WMoSe3Te in P3m1, I substituting for Te (next to 3 Mo), 1 in 6 | SevenNet-0 (machine-learned potential) (remark: doubtful: it includes the strain energy of another functional's geometry) | substitutional energy: 0.5 eV
K2AgBiSb2 in P-4m2, Pb substituting for Bi, 1 in 4 | r²SCAN+D3(BJ) (remark: doubtful: it includes the strain energy of another functional's geometry) | substitutional energy: -0.2 eV
ordered Sc$_{0.25}$In$_{0.5}$Al$_{0.25}$N in P-42m, No. 111, silicon substitutional on aluminum, 1/4 substitution | revPBE (remark: doubtful: it includes the strain energy of another functional's geometry) | substitutional energy: 0.8 eV
CuGaI4 in I-4, Sn substituting for Ga, 1 in 5 | PET-OMat-S (machine-learned potential) | substitutional energy: 0.9 eV
ordered W$_{0.5}$Mo$_{0.5}$S$_{0.75}$Se$_{1.25}$ in P3m1, No. 156, iron substitutional on molybdenum (site 1 of 2), 1/6 substitution | MACE-MPA-0+D3(BJ) (machine-learned potential) | substitutional energy: 2.0 eV
Ga5Al2As7 in Cm, Zn substituting for Ga (site 2 of 5), 1 in 15 | PBE+rVV10L (remark: doubtful: it includes the strain energy of another functional's geometry) | substitutional energy: 0.7 eV
ordered MoS$_{0.75}$Se$_{1.25}$ in P3m1, No. 156, phosphorus substitutional on sulfur (site 3 of 3), 1/9 substitution | PET-MAD-S 1.6+D3(BJ) (machine-learned potential) | substitutional energy: 1.4 eV
Zn4SnSiO8 in I-4, In substituting for Zn, 1 in 8 | r²SCAN+D3(BJ)-ATM (remark: doubtful: it includes the strain energy of another functional's geometry) | substitutional energy: 1.0 eV
ZrTiAs2 in P-6m2, Sn substituting for As (next to 6 Zr), 1 in 16 | PBEsol | substitutional energy: 1.8 eV
ordered MgTe$_{0.25}$Se$_{0.75}$ in R3m, No. 160, bromine substitutional on selenium (site 1 of 3), 1 in every 12, with -3% equibiaxial strain parallel to (0001) in the ordered crystal's frame | PBE | substitutional energy: 1.7 eV
TaMoSe$_3$Te in P3m1, No. 156, iodine substitutional on tellurium, 1/4 substitution | PBE+D3(BJ) | substitutional energy: -0.7 eV
ordered Zr$_{0.5}$Hf$_{0.5}$Si in P2$_1$/m, No. 11, gallium substitutional on silicon (next to 3 Hf, 2 Si and 4 Zr), 1/16 substitution | PBEsol | substitutional energy: 0.5 eV
ordered Hf$_{0.5}$Ti$_{0.5}$O$_2$ in Pmma, No. 51, niobium substitutional on titanium, 1/4 substitution | r2SCAN | substitutional energy: 1.5 eV
SiGe$_{11}$ in P3m1, No. 156, thallium substitutional on silicon, 1/4 substitution | r²SCAN+rVV10 (remark: doubtful: it includes the strain energy of another functional's geometry) | substitutional energy: 1.3 eV
In$_4$NP$_2$Sb in P-4m2, No. 115, arsenic substitutional on phosphorus, 1/8 substitution | PBE | substitutional energy: 0.0 eV
HfTi3O8 in Immm, Ta substituting for Ti (site 2 of 2), 1 in 9 | PBEsol | substitutional energy: 0.8 eV
Ga$_5$AlN$_3$P$_3$ in P3m1, No. 156, carbon substitutional on nitrogen (next to 3 Al and 1 Ga), 1/9 substitution | PBE+D4 (remark: doubtful: it includes the strain energy of another functional's geometry) | substitutional energy: 2.2 eV
Ta$_2$W$_3$CN$_4$ in P-6m2, No. 187, oxygen substitutional on carbon, 1/4 substitution | PBEsol | substitutional energy: -2.7 eV
In5AlN6 in P3m1, Pb substituting for In (site 1 of 5), 1 in 15 | PW91 (remark: doubtful: it includes the strain energy of another functional's geometry) | substitutional energy: 1.7 eV
β-SbO$_2$ in C2/c, No. 15, selenium substitutional on antimony (4-fold site), 1/12 substitution | r²SCAN+D3(BJ)-ATM (remark: doubtful: it includes the strain energy of another functional's geometry) | substitutional energy: 4.6 eV
FeB-type TiSi, tin substitutional on silicon, 1/16 substitution | r2SCAN | substitutional energy: 2.0 eV
ordered Ga$_{0.5}$In$_{0.5}$As in P3m1, No. 156, cadmium substitutional on indium (site 1 of 2), 1/8 substitution | PET-OMat-S (machine-learned potential) | substitutional energy: 0.5 eV
cubic GaN, oxygen substitutional on nitrogen, 1/16 substitution | SevenNet-0+D3(BJ) (machine-learned potential) | substitutional energy: -1.5 eV
WSeS in C2/m, No. 12, phosphorus substitutional on sulfur (site 1 of 2), 1/8 substitution | PET-OMat-S+D3(BJ) (machine-learned potential) | substitutional energy: 1.5 eV
ordered Hf$_{0.25}$Zr$_{0.5}$Ti$_{0.25}$O$_2$ in I-4, No. 82, yttrium substitutional on zirconium (4-fold site), 1/8 substitution | PET-OMat-S (machine-learned potential) | substitutional energy: 1.2 eV
ordered Ba$_{0.5}$Ca$_{0.5}$Al$_4$ in Cmmm, No. 65, cesium substitutional on barium, 1/4 substitution | PBE | substitutional energy: 2.0 eV
CdZn2O3 in Imm2, In substituting for Zn, 1 in 10 | PBE (remark: doubtful: it includes the strain energy of another functional's geometry) | substitutional energy: 0.1 eV
ScAgGe in P31m, No. 157, gallium substitutional on germanium (next to 6 Ag and 3 Sc), 1/18 substitution | r²SCAN+D3(BJ)-ATM (remark: doubtful: it includes the strain energy of another functional's geometry) | substitutional energy: 0.1 eV
NbMo$_2$CN$_2$ in P3m1, No. 156, fluorine substitutional on carbon, 1/4 substitution | r2SCAN | substitutional energy: 0.4 eV
ordered In$_{0.25}$Ga$_{0.25}$Al$_{0.5}$N in P-42m, No. 111, zinc substitutional on aluminum, 1/8 substitution | PBEsol | substitutional energy: 4.1 eV
Si$_6$Ge$_5$Sn in P3m1, No. 156, cobalt substitutional on silicon (site 3 of 6), 1/18 substitution | PBE (remark: doubtful: it includes the strain energy of another functional's geometry) | substitutional energy: 1.6 eV
TaNbN in P3m1, No. 156, tungsten substitutional on tantalum, 1/9 substitution | PET-OMat-S (machine-learned potential) | substitutional energy: 1.4 eV